{"formula": "Xe", "sg": "Im-3m", "xc": "SCAN+rVV10", "E − E_hcp [meV per atom]": 10.04}